With transition-state theory on optB88-vdW//r2SCAN+rVV10, we obtain for the reaction O-H* + HfCpCl3 → O-Hf(C5H5)Cl2* + HCl (HfCpCl3 = trichloro(cyclopentadienyl)hafnium) on OH-terminated amorphous SiO₂ (4.1 OH nm⁻²) (lateral cell area 1.45 nm², under 10 Pa of gas) (remark: r2SCAN+rVV10 missed its lab check on sticking probabilities; a lower path may exist; one patch of a glass that a learned potential made; the slab has a lower form) a log10 of the net turnover frequency in s⁻¹ at 150 °C, neglecting competing reactions of 4.0, a log10 of the net turnover frequency in s⁻¹ at 250 °C, neglecting competing reactions of 3.1, a log10 of the net turnover frequency in s⁻¹ at 350 °C, neglecting competing reactions of 2.3 and a log10 of the net turnover frequency in s⁻¹ at 450 °C, neglecting competing reactions of 1.6.